DFT results

We ran r²SCAN+rVV10 on a free-standing ZrO2 slab (parent phase: tetragonal P42/nmc, orientation: (110), cation layers: 2) (symmetry-restricted bare slab, Miller indices for a 3.6 × 3.6 × 5.2 Å cell) (remark: not checked against measurements; keeps its phase only while its symmetry is held) and found that its specific surface energy (mean of both faces) is 2.92 J/m², its excess energy over the monoclinic bulk crystal (space group P21/c) is 2473.9 meV per cation, its energy relative to the most stable structure found for this film is 1156 meV per cation and its abs(E_vac(top face) − E_vac(bottom face)) is 0.00 eV.
When migration of the F interstitial in Ti (space group No. 194) (approximately isotropic, value for the fastest direction) is calculated with r²SCAN + harmonic transition-state theory (remark: not checked against measurements), the common logarithm of the diffusion constant in m² s⁻¹ at 100 °C is -26.7, the common logarithm of the diffusion constant in m² s⁻¹ at 400 °C is -17.4, the common logarithm of the diffusion constant in m² s⁻¹ at 800 °C is -13.1, the Arrhenius activation energy E_a of diffusion at 400 °C is 1.56 eV and the log10 D_0 (D_0 in m²/s, T = 400 °C) is -5.8.
We ran PBEsol on rescaled r²SCAN geometries (VASP) on the As vacancy at the coherent twin boundary on (111) in GaAs (space group F-43m) (a rotation twin, charge +1) (remark: not checked against measurements; uncertain by about 0.005 eV from the potential step across the fault) and found that its dopant segregation energy at the site closest to the fault plane, taken from the side of the polar fault with the lower dopant energy, negative values meaning segregation is favored is -0.047 eV and its dopant segregation energy at the most favorable site near the fault, taken from the side of the polar fault with the lower dopant energy, negative values meaning segregation is favored is -0.052 eV.
When Al(CH3CH(CH3)O)I2(ad) dissociation to AlI2(ad) + CH3CH(CH3)O(ad) over Al3Ti(110) (Al termination) is calculated with harmonic transition-state theory on r²SCAN+rVV10//rev-vdW-DF2 (remark: the same calculation in rev-vdW-DF2 missed its lab check on barriers), the log₁₀ of the forward rate constant k_f (s⁻¹) at 200 °C is 3.5, the log₁₀ of the forward rate constant k_f (s⁻¹) at 300 °C is 5.1, the log₁₀ of the forward rate constant k_f (s⁻¹) at 400 °C is 6.3, the log10 of the reverse rate coefficient in s⁻¹ per surface site at 300 °C, for unit coverages of the reacting species is 8.5 and the log10 γ at 300 °C, γ = reaction probability per gas-surface collision is 0.0.
We ran HSE06-D3//r²SCAN+rVV10 on SiH3Cl adsorbed on OH-terminated amorphous HfO2 (6.7 OH nm⁻²) (undissociated, 0.84 molecules/nm²) (remark: not checked against measurements; one small patch, and a learned potential made the glass; at best metastable, as a reacted form is lower in r2SCAN+rVV10) and found that its adsorption energy E_ads (negative = exothermic) is -0.83 eV.
We ran r2SCAN meta-GGA on the Si vacancy on the Hf/Si-terminated (101) surface of CuAl2-type Hf2Si (most stable termination, unreconstructed) (remark: not checked against measurements; uses lower magnetic states in which it wasn't relaxed; this ideal face wouldn't be stable in equilibrium) and found that its attempt frequency ν_0 (Vineyard) along [-1-11] is 49 THz and its imaginary frequency of the transition state for diffusion along [-1-11] (absolute value) is 1.9 THz.
When O-vacancy defect near the interface of an amorphous Al2O3 film on amorphous SiO2 (6.1 Å into the amorphous SiO2 from interface 1, total charge 0, reaction: among the atoms of Si-Si + H2, a step that breaks H-H and forms Si-H and Si-H) is calculated with HISS (remark: one path at one site in one model; may include a change elsewhere in the stack; not checked against measurements), the energy of the initial state with respect to the neutral site plus free H2 is 0.00 eV and the energy of the final state with respect to the neutral site plus free H2 is -3.25 eV.
When Fe in an interstitial position in hexagonal BN is calculated with HSE06 hybrid DFT (remark: a lower state may be missing; this method missed its lab check on levels), the FWHM at 300 K of the luminescence from hole capture by a centre of charge 0 is 0.54 eV.
When an O vacancy at the 180° domain wall on (100) in polar orthorhombic (Pca2₁) Hf0.5Zr0.5O2 (tetragonal pattern preserved, polar layers aligned, layered cation ordering along c, charge state 0, defect at (0.25, 0.25, 0.25) in the nonpolar parent cell, 4-fold coordinated O site, one defect per 51 Å² of wall area) is calculated with PBEsol on r²SCAN+rVV10 geometries (remark: not checked against measurements), the unsigned energy difference of the defect between the two domains is 0.042 eV.
When gaseous IF7⁻ (doublet, anion of: iodine heptafluoride) is calculated with ωB97X-D3(BJ), the zero-point vibrational energy is 0.390 eV, the harmonic frequency of the softest vibrational mode is 25 1/cm and the largest harmonic wavenumber is 594 1/cm.
We ran rev-vdW-DF2 on HCHO adsorbed on the Si-terminated NiSi2(111) surface (remark: this method missed its lab check) and found that its E_ads (negative if bound) is -1.47 eV and its formation energy w.r.t. CH4(g) + H2O(g) + H2(g) is 0.87 eV.
When Al(C2H5)2F on the mixed aluminum/iridium-terminated IrAl (110) surface is calculated with rev-vdW-DF2 (remark: this method missed its lab check), the E_ads (negative if bound) is -2.26 eV and the ΔE_form (ref. Al(s), CH4(g), HF(g), H2(g)) is -0.75 eV.
We ran ωB97M-V/SMD//B3LYP-D4 with no outer waters on [Ru(NH3)(OH)(H2O)4]²⁺ dissolved in water (octahedrally coordinated, doublet spin state) and found that its E_HOMO is -9.517 eV, its LUMO level (possibly a diffuse orbital) is -0.714 eV, its solvation free energy (continuum model) is -966.3 kJ/mol and its molecular dipole moment referenced to the center of mass is 10.87 D.
When the Br-loss channel forming CCl2Br⁻ in DEA to gaseous CCl2Br2 is calculated with r²SCAN-D4//ωB97X-D3(BJ) (remark: not checked against measurements), the 0 K thermochemical limit for the reaction is 0.05 eV.
We ran ωB97X-D3(BJ) on the transition state of the gas-phase oxidative addition WCp2 + H2 → WH2Cp2 (singlet pathway) (remark: spin-contaminated) and found that its absolute frequency of the imaginary mode is 412 1/cm, its Hirshfeld fragment charge (first reactant) is -0.02 e and its magnitude of the net spin population on the first reactant's atoms is 0.01.
We ran r²SCAN ΔSCF on a Zn atom (neighbours O at 1.93, 1.97, 1.98 and 2.00 Å; nearest metal Ga at 2.68 Å) in amorphous multicomponent oxide with In, Ga and Zn cations in a mole ratio of 1:3:2 (non-defective cell, melt-quench realization 7) (remark: not checked against measurements; a learned potential made the glass) and found that its Zn 2p core-level shift (CLS) from the mean Zn binding energy in the pristine film is -0.26 eV.
We ran PBE0-D3(BJ)//ωB97X-D3(BJ) on the gas-phase dissociative electron attachment e⁻ + RhMe(CO)4 → RhMe(CO)3⁻ + CO (remark: not checked against measurements) and found that its 0 K thermochemical limit for the reaction is -0.45 eV.
When In on Sn's site beside a vacancy of S in free-standing monolayer 1T-SnS2 is calculated with HSE06 hybrid DFT (remark: such sites, shapes and spins missed their lab check), the net magnetic moment from spin at q = -1 is 0.0 Bohr magnetons, the In–S bond length to the nearest neighbor (q = -1) is 2.47 angstrom and the In Bader charge, charge state -1 is 1.39 e.
We ran r²SCAN+rVV10 on the etch step (*N)2SiF2 + HF(g) + iPrOH(g) → (*N)SiF3 + *NH + CH3(CH(CH3)(OH))(g) (HF breaking the Si-N back bond, with iPrOH as the proton's relay; once the site has reacted with 1 HF; the site also has a dative bond to *NH2) on β-Si3N4(0001) surface with 6.0 NH2 groups and 6.0 NH groups per nm² (cell area 1.50 nm²) (remark: not checked against measurements; a better way to the gas may need less) and found that its desorption energy of the gas-phase product is 0.59 eV.
We ran G₀W₀@r²SCAN + r²SCAN relaxation energies on vanadium (V, which isn't a vacancy) on La's site in hexagonal La2O3 (space group P-3m1) (remark: less sure for a partly filled d or f shell; r2SCAN misplaces the host's 4f levels; the host's gap may be too narrow; not converged with the cell's size; not checked against measurements) and found that its (+/2+) double donor level above the valence band is 2.64 eV.
When an O atom (neighbours Ga at 2.11 Å (which has 5 O), Ga at 2.13 Å (5 O), Ga at 2.24 Å (6 O); H at 0.979 Å; 0.98 Å from the defect) at interstitial H (charge 0; as a hydroxyl; nearest metals Ga at 2.2 Å, Ga at 2.6 Å, Ga at 2.7 Å, Ga at 2.7 Å and Ga at 2.7 Å) in Ga2O3 with an amorphous structure is calculated with r2SCAN meta-GGA (remark: a learned potential made the glass; this form is never the stable one in HSE06), the s-projected atomic spin population (PAW sphere) is 0.004 electrons and the spin-up minus spin-down p occupancy of the atom's PAW sphere is 0.051 electrons.
We ran r2SCAN meta-GGA on Si on Ta's site in amorphous Ta50C25N25 (mean over sites) (remark: not checked against measurements; a learned potential made the glass; some hops don't start from their lowest state; sites were chosen for an easy hop of the host's atom) and found that its hopping barrier to a neighbouring vacant Ta site is 0.31 eV.
We ran PBE0-D3(BJ)//ωB97X-D3(BJ) on the reactant complex of the gas-phase protolysis NbCl5 + (CH3)2NNH2 → Nb(CH3N(CH3)NH)Cl4 + HCl (singlet) (remark: not checked against measurements) and found that its enthalpy minus the summed enthalpies of the isolated reactants, all at 298 K is -103.1 kJ/mol.
When an O atom (bonded to 1 In and 2 Ga at 1.83 to 2.27 Å) in amorphous In-Ga-O with In:Ga = 1:1 (non-defective cell, melt-quench realization 2) is calculated with r2SCAN meta-GGA (remark: such values missed their lab check; a learned potential made the glass), the NQCC C_Q for ¹⁷O is 4.17 MHz and the quadrupolar asymmetry is 0.70.
When the hydrolysis of the Si–C bond of Si(OH)2F-CH3 (a low-k organosilicate cluster model) in aqueous solution (3 additional explicit water molecules, pure water, direct pathway without an adduct) is calculated with ωB97M-V/SMD//B3LYP-D4 (remark: this method missed its lab check), the reactant-complex free energy at 25 °C, referenced to the free reactants is 8.8 kJ/mol, the Gibbs energy of the transition state relative to the separated reactants (Si-O forms, Si-C breaks and 3 H transfers, 25 °C) is 185.7 kJ/mol and the ΔG_PC relative to isolated reactants (T = 25 °C) is -75.0 kJ/mol.
We ran r²SCAN+rVV10 on the reaction H* + H* → H2(g) (recombinative desorption) at neighbouring atoms of two dimers in one row (Ge-H and Ge-H) on H-covered Ge(001)-2×1, with one Sb atom as the first atom's partner in its dimer (no H on Sb, 2.56 nm² cell) and found that its zero-point correction to the activation barrier is -0.07 eV and its change in zero-point energy on reaction to the separated products is -0.14 eV.
We ran ωB97M-V//ωB97X-D3(BJ) on the gas-phase dissociative ionization e⁻ + SnCl4(PH3) → SnCl4⁺ + PH3 + 2 e⁻ (remark: not checked against measurements) and found that its 0 K thermochemical limit for the reaction is 11.32 eV.
When Y-doped m-Hf0.5Zr0.5O2 (space group P21/c), 6.25 cat.% Y, with 1.56% compensating and 1.56% uncompensated vacancies on the O sites (zero stress, one Hf15Zr15Y2O62 special quasirandom structure (SQS)) is calculated with r²SCAN+rVV10 (remark: only r2SCAN+rVV10 found the lowest electronic state), the ρ is 7.724 g/cc.
We ran ωB97X-D3(BJ) on the gas-phase oxidative addition Pt(CH3)2(CO) + SiH4 → PtH(SiH3)(CH3)2(CO) and found that its Hirshfeld stockholder charge of the first reactant's platinum atom is 0.26 e, its reacting Si-H bond distance in reactant 2 is 1.48 angstrom, its Mayer bond order of the second reactant's reacting silicon–hydrogen bond is 0.96 and its silicon partial charge in reactant 2 (Hirshfeld scheme) is 0.29 e.
When the gas-phase dissociative electron attachment e⁻ + SbCl2(OMe) → SbCl2 + OCH3⁻ is calculated with CCSD(T)//ωB97X-D3(BJ) (remark: not checked against measurements), the 0 K thermochemical limit for the reaction is 1.68 eV.
We ran r²SCAN+rVV10 on the reaction HfCp(NMe2)3 → Hf(C5H5)(NMe2)2* + NMe2* (HfCp(NMe2)3 = (cyclopentadienyl)tris(dimethylamido)hafnium) at a full inhibitor layer of isopropanol (bound by iPrOH → C3H7O* + ½ H2; 3.8 per nm²) on clean Ru(0001) (surface cell area 1.57 nm²) (remark: not checked against measurements; from a constrained structure, not a true saddle; the inhibitors move aside, over an unknown barrier) and found that its energy of the transition state with respect to the separated reactants is 1.82 eV, its transition-state energy relative to the adsorbed state is 2.49 eV and its shift of the transition-state energy by the inhibitor, inhibited less uninhibited surface, each at its best site is 4.31 eV.
We ran transition-state theory on PBEsol with r²SCAN+rVV10's prefactor on a homoepitaxial Al adatom on Al(111) under 3% biaxial compressive strain (remark: not checked against measurements; only a scale, as the barrier is under 3 kT) and found that its jump rate per path along the easiest diffusion direction at 25 °C is 1.7e+12 s⁻¹, its jump rate per path along the easiest diffusion direction at 100 °C is 1.9e+12 s⁻¹, its jump rate per path along the easiest diffusion direction at 250 °C is 2.2e+12 s⁻¹ and its jump rate per path along the easiest diffusion direction at 400 °C is 2.4e+12 s⁻¹.